Computed values

CrZr2O6 (P-1) | r2SCAN+U | enthalpy of formation: -3.11 eV atom⁻¹
(0001)-oriented Sn4P2S surface (#166) | r2SCAN+rVV10 | surface energy: 0.42 J/m^2
Cd3V2O8 (Pmc21) | DFT-r2SCAN | net spin moment: 0.00 μ_B/atom
(211)-oriented gadolinium stannate surface (#227) | DFT-r2SCAN (remark: with the H2O split) | H2O adsorption energy (ΔE_ads) at a cationic metal or metalloid center: -3.89 eV
TbY2Ni (Pnma) | DFT-r2SCAN | modulus of rigidity (G): 19 GPa | Young's modulus of elasticity: 50 GPa
Nb2Te2S (#11) | r2SCAN+rVV10 | incompressibility: 37 GPa
silicon diselenide (#72), nitrogen substitutional on selenium | the study of a defect in DD-RSH-CAM (with r2SCAN+rVV10's lattice and size correction) | DD-RSH-CAM donor transition level below the conduction band minimum: 2.94 eV | DD-RSH-CAM acceptor ionisation energy of the defect, measured from the valence band edge: 1.27 eV | depth of the deepest CTL from the closest band edge (DD-RSH-CAM functional): 1.27 eV
CuCdInSe3 (I-42d) | r2SCAN+rVV10 | net spin moment: 0.00 μ_B/atom
Ga24GeSi7C8N24 (#8) | r2SCANh | calculated energy gap including spin-orbit interaction: 3.73 eV | D_calc: 5.60 g/cm³ | energy above the convex hull of competing phases: 57 meV per atom
Li2BaPt3 (#191) | DFT-r2SCAN | modulus of rigidity (G): 42 GPa | Young's modulus of elasticity: 109 GPa
CuGe12Si16P3 (#1), zinc interstitial | DFT-r2SCAN (remark: with the framework broken) | binding energy of an extra zinc atom to the host lattice: -0.82 eV
GeSb4Se7 (#164) | the study of doping limits (r2SCAN+rVV10, against HSE06's band edges) | n-type doping limit (E_CBM − EF): 0.32 eV | p-type pinning level E_pin − E_VBM: 0.03 eV | lower of the n-type and p-type doping limits: 0.03 eV